First-principles data

With hybrid DFT (HSE06), we obtain for the V_N-Si_Al complex in aluminum nitride (AlN) (charge -1, spin 1/2, about Cs symmetry, nucleus: Al with 4 N at 1.86 to 1.90 Å, 5.24 Å from the atom with the most spin, mean of 2 alike) a ²⁷Al nuclear quadrupole coupling constant (NQCC) of -2.43 MHz, an asymmetry parameter η of 0.87, a Voronoi atomic spin population ρ of 0.010 electrons, a PAW-sphere s spin population of the atom of 0.003 electrons, an atomic p spin population ρp (PAW sphere) of 0.004 electrons and a d-orbital spin population in the atom's PAW sphere of 0.001 electrons. With DD-PBE0 on HSE06 geometries, we obtain for the Zr_Al-Y_Al complex in sapphire (alumina) (charge -1, spin 1, about C1 symmetry, nucleus: Al with 6 O at 1.73 to 2.05 Å, 3.64 Å from the atom with the most spin) a ²⁷Al nuclear quadrupole coupling constant (NQCC) of -11.2 MHz and a Voronoi atomic spin population ρ of 0.004 electrons.